{"formula": "amorphous ternary oxide containing indium and gallium in a mole ratio of 1 to 5", "case": "In atom (bonded to 5 O; 3.61 Å from the defect) at an O vacancy holding one H (charge -1; as H on metal; the missing O was bonded to 1 In and 2 Ga; nearest metals Ga at 1.7 Å, In at 1.8 Å, Ga at 2.2 Å, Ga at 3.2 Å and Ga at 3.3 Å)", "xc": "r2SCAN meta-GGA", "remark": "not checked against measurements; a learned potential made the glass; metals trap two of the electrons, and in HSE06 such forms are almost never as stable as charge +1; without the cell's charged background, about 0.2 eV higher per unit of positive charge; with the core hole its sign may differ", "initial-state In 1s binding-energy shift (relative to its element's mean in the defect-free film) [eV]": 0.09, "initial-state In 1s binding-energy shift (relative to the same atom without the defect) [eV]": -0.32}
{"formula": "dissociation of adsorbed HCOOH into adsorbed COOH and H on CH2CHCH2-precovered Ir(111) (2.9 CH2CHCH2 per nm²)", "case": "cell cross-section 1.03 nm^2", "xc": "rev-vdW-DF2", "remark": "this method missed its lab check on clean surfaces' barriers", "activation barrier from the adsorbed reactant [eV]": 0.66, "reverse activation barrier from the separately adsorbed products [eV]": 1.43, "energy of the transition state less that on the clean surface, both relative to the gas [eV]": 0.12}
{"formula": "RuSi", "sg": "Pm-3m", "case": "W migration by the vacancy mechanism, on Si's site, paired with a vacancy of Si", "xc": "optB86b-vdW on r2SCAN geometries", "remark": "the same calculation in r2SCAN missed its lab check; may not be converged with the cell's size; an upper bound", "activation energy of diffusion at a fixed vacancy concentration [eV]": 2.99}
{"formula": "NH2 on an otherwise clean Au(111) surface", "case": "undissociated, 0.86 molecules/nm²", "xc": "r2SCAN+rVV10", "remark": "the real surface's reconstruction is left out", "shortest bond from adsorbate N to surface Au [Å]": 2.17, "largest change in N-H bond length on adsorption [Å]": -0.012}
{"formula": "H_O in a-InHfO (In:Hf = 5:1)", "case": "E_F at the CBM, chemical potentials referenced to ½O2 and ½H2", "xc": "HISS", "remark": "a learned potential made the glass; not checked against measurements; some of its traps are shallow in r2SCAN, and may ionise in a larger cell", "standard deviation over sites of the formation energy (charge -1) [eV]": 0.74}
{"formula": "a-La2Si2O7", "case": "reaction La-O + NH3 → La-NH2 + H-O of one molecule with one La-O bond, one 2.64-Å bond chosen as typical, the La under attack bonded to 8 O, the departing O to 1 Si and 3 La at 94°, 98° and 113° to that bond, in the reacted structure", "xc": "r2SCAN+rVV10", "remark": "a learned potential made the glass; other bonds change too; the attacked bond doesn't fully break", "distance from the attacked La to the leaving O [Å]": 2.74, "distance from the attacked La to the molecule's N [Å]": 2.46, "distance from the molecule's N to the transferred H [Å]": 3.72, "distance from the leaving O to the transferred H [Å]": 1.05}
{"formula": "amorphous ternary oxide containing indium and gallium in a mole ratio of 2 to 1", "case": "O atom (bonded to 3 In and 1 Ga; to 2 In and 1 Ga without the defect; 3.05 Å from the defect) at an O vacancy holding two H (charge +2; as one H on metal and a hydroxyl; the missing O was bonded to 2 In and 2 Ga; nearest metals Ga at 1.8 Å, Ga at 1.9 Å, In at 2.7 Å, In at 3.2 Å and Ga at 3.5 Å)", "xc": "LAK on r2SCAN geometries", "remark": "such values missed their lab check; a learned potential made the glass; includes a lasting rearrangement of the glass", "quadrupole coupling C_Q of ¹⁷O [MHz]": 3.28}
{"formula": "amorphous ternary oxide containing indium and gallium in a mole ratio of 1 to 2", "case": "O atom (bonded to 1 In and 3 Ga; 3.82 Å from the defect) at interstitial H (charge +1; as a hydroxyl; nearest metals Ga at 2.4 Å, In at 2.6 Å, Ga at 3.1 Å, Ga at 3.2 Å and In at 3.2 Å)", "xc": "r2SCAN meta-GGA", "remark": "not checked against measurements; a learned potential made the glass; includes a lasting rearrangement of the glass; without the cell's charged background, about 0.2 eV higher per unit of positive charge; with the core hole its sign may differ", "initial-state O 1s binding-energy shift (relative to its element's mean in the defect-free film) [eV]": 0.15, "initial-state O 1s binding-energy shift (relative to the same atom without the defect) [eV]": 0.21}
{"formula": "tetragonal (P42/nmc) Hf0.5Zr0.5O2 with Mg on 6.25% of the cation sites and compensating vacancies on 3.12% of the O sites", "case": "clamped to the polar phase's (111) plane at +2% biaxial strain, in its own lowest orientation, one quasi-random Hf15Zr15Mg2O62 cell", "xc": "r2SCAN+rVV10", "remark": "this method missed its lab check; the tetragonal cell is distorted, and is tetragonal only on average", "energy relative to the polar Pca21 film [meV per formula unit]": -9.5}
{"formula": "4H-carborundum", "case": "Cl on the C site neighboring vanadium on the Si site, 4H polytype, charge -1, spin 3/2, on the hexagonal site of C and the hexagonal site of Si, about Cs symmetry, nucleus: Si with 4 C at 1.84 to 1.91 Å, 2.78 Å from the atom with the most spin", "xc": "HSE06 hybrid DFT", "remark": "the isotropic part lacks core polarization", "principal ²⁹Si hyperfine value (smallest in size) [MHz]": -7.86, "principal ²⁹Si hyperfine value (middle in size) [MHz]": -9.66, "principal ²⁹Si hyperfine value (largest in size) [MHz]": -10.5}
{"formula": "one O atom on free-standing graphene with a Stone-Wales defect", "case": "at the transition state for passing through", "xc": "r2SCAN+rVV10", "remark": "bonds of the sheet break open", "harmonic wavenumber of the guest with the sheet held still (highest mode) [cm-1]": 1276, "harmonic wavenumber of the guest with the sheet held still (2nd highest mode) [cm-1]": 702, "harmonic wavenumber of the guest with the sheet held still (3rd highest mode, negative if imaginary) [cm-1]": -183}
{"formula": "C-type yttrium sesquioxide", "case": "Ca–Ge defect pair (Ca_Y–Ge_Y), charge +2, spin 1, on the Y site with 6 O at a mean 2.28 Å and the Y site with 6 O at a mean 2.28 Å, about C1 symmetry, nucleus: O with 1 Ge at 1.78 Å, 2 Y at 2.46 to 2.64 Å and 1 Ca at 2.68 Å, 3.08 Å from the atom with the most spin", "xc": "DD-PBE0 on HSE06 geometries", "isotropic ¹⁷O hyperfine coupling a [MHz]": -3.48, "axial ¹⁷O hyperfine coupling b (A∥ = a + 2b) [MHz]": -3.93, "quadrupole coupling eQVzz/h of ¹⁷O [MHz]": -6.23, "net spin on the atom (in its Voronoi cell) [electrons]": 0.058}
{"formula": "near-interface oxygen vacancy in a-ZrO2/a-Al2O3", "case": "0.6 angstroms inside the ZrO2 (amorphous) from interface 1", "xc": "r2SCAN meta-GGA", "remark": "one site in one model; the glass itself may hold the carrier; a lower structure may be missing; the same calculation in HSE06 missed its lab check", "transition level above valence band of amorphous ZrO2 (+2/+1) [eV]": 3.22}
{"formula": "amorphous Ga-Zn oxide (Ga:Zn = 2:1)", "case": "Ga atom (with a share of the trapped electrons; neighbours O at 1.86, 1.87 and 1.92 Å; nearest metal Ga at 2.43 Å; 2.77 Å from the defect) at an O vacancy (charge 0; the missing O was bonded to 3 Ga; nearest metals Ga at 1.4 Å, Ga at 2.2 Å, Ga at 2.8 Å, Zn at 3.3 Å and Ga at 3.3 Å)", "xc": "LAK ΔSCF on r2SCAN geometries", "remark": "not checked against measurements; a learned potential made the glass", "core-level Ga 2p binding-energy shift (relative to its element's mean in the defect-free film) [eV]": -0.72}
{"formula": "hexagonal lanthanum sesquioxide", "case": "Sn on the La site, spin magnetic moments of 0 and 1 μB in charge states -1 and -2, respectively, metastable in charge state -1", "xc": "HISS", "remark": "one charge is never the lowest (negative U); one vibration describes it poorly; the host also self-traps holes; from an extrapolated curve; such barriers missed their lab check, and real ones can be far lower", "Marcus capture barrier (hole capture at charge -2) [eV]": 2.07}
{"formula": "Tb-doped m-Hf0.5Zr0.5O2 (P21/c), 18.8 cat% Tb, with 4.69% compensating O vacancies", "case": "no applied stress, one SQS realization with cell contents Hf13Zr13Tb6O61", "xc": "HSE06 hybrid DFT", "mean static permittivity (at fixed strain)": 17.7, "lowest principal static permittivity (at fixed strain)": 15.7, "middle principal static permittivity (at fixed strain)": 18.2, "highest principal static permittivity (at fixed strain)": 19.1}
{"formula": "interstitial O near the interface of amorphous La2O3 on amorphous SiO2", "case": "1.8 Å into the amorphous La2O3 from interface 1, bonded to 4 La at charge +2, bonded to 4 La at charge -2, Fermi level at the VBM of amorphous La2O3, against O2 molecules", "xc": "r2SCAN meta-GGA", "remark": "one site in one model; includes a wider rearrangement of the stack; the defect moves or rebonds away from this site; not converged with the cell's size; not checked against measurements", "formation energy (charge -1) [eV]": 0.83, "formation energy (charge -2) [eV]": 1.39}
{"formula": "gaseous TiCl3(hmds)", "case": "name: (bis(trimethylsilyl)amido)trichlorotitanium", "xc": "ωB97M-V//ωB97X-D3(BJ)", "change in the cation's energy on relaxing from the neutral's geometry [eV]": -0.60, "change in the anion's energy on relaxing from the neutral's geometry [eV]": -0.72}
{"formula": "layered hexagonal (held flat) AlN with Ca on 4.17% of the cation sites and Sn on 4.17% of the cation sites", "case": "stress-free, one quasi-random Al44Ca2Sn2N48 cell", "xc": "r2SCAN+rVV10", "volume per cation site [Å³]": 20.27, "c/a ratio": 1.264}
{"formula": "Ni_2 on W(110)-(2×1)-O (0.5 ML, threefold hollow sites)", "case": "most favorable adsorption geometry found, cluster unreacted with the surface", "xc": "r2SCAN+rVV10", "remark": "this method missed its lab check", "binding energy per atom against isolated adatoms (positive if bound) [eV]": 0.13, "energy to detach one atom as an isolated adatom [eV]": 0.27, "energy per atom relative to the bulk metal [eV]": 0.83, "binding energy per atom against free atoms (positive if bound) [eV]": 4.01}
{"formula": "gaseous Rh(C2H4)(CO)", "case": "name: carbonyl(ethylene)rhodium", "xc": "binary-encounter-Bethe (BEB) theory on Hartree-Fock orbitals with an ωB97M-V threshold", "remark": "not checked against measurements", "total electron-impact ionization cross section at 10 eV [Å²]": 0.401, "total electron-impact ionization cross section at 12 eV [Å²]": 1.17}
{"formula": "amorphous ternary oxide containing gallium and zinc in a mole ratio of 1 to 1", "case": "O atom (bonded to 1 Ga and 3 Zn; 3.35 Å from the defect) at interstitial H (charge -1; as a hydroxyl; nearest metals Zn at 2.3 Å, Zn at 2.5 Å, Zn at 2.6 Å, Zn at 2.6 Å and Ga at 2.8 Å)", "xc": "HSE06 on r2SCAN geometries", "remark": "such values missed their lab check; a learned potential made the glass; metals trap two of the electrons", "quadrupole coupling C_Q of ¹⁷O [MHz]": 4.94}
{"formula": "the aqueous cleavage of the Si-O bond of Si(CH2OH)(OH)2-OSiH3 (a cluster model of a low-k film or a silane's monolayer) by HF with H3O⁺", "case": "3 further explicit waters, etchant at 1 mol/L, its parts already together, associative path", "xc": "ωB97M-V/SMD//B3LYP-D4", "remark": "this method missed its lab check", "Gibbs energy barrier at 25 °C (largest rise from the reactants or any minimum reached first) [kJ/mol]": 47.3, "log10 of the Eyring rate per bond in s⁻¹ (25 °C, 1 mol/L of preassociated etchant)": 4.5}
{"formula": "bare alpha-Al2O3 (1-102)", "case": "S atom (in C2H5S; bonded to C, and to Al of the surface; accepting an H bond from O) of reacted EtSH (split into C2H5S (on Al) and H (on O)), θ = 0.82 nm⁻²", "xc": "r2SCAN ΔSCF on r2SCAN+rVV10 geometries", "remark": "not checked against measurements; other products may be lower", "core-level S 2p3/2 binding-energy shift (relative to S bonded to H and C in gaseous EtSH) [eV]": -2.50, "initial-state part of the S 2p3/2 shift (relative to S bonded to H and C in gaseous EtSH) [eV]": -0.93, "final-state (screening) part of the S 2p3/2 shift (relative to S bonded to H and C in gaseous EtSH) [eV]": -1.57}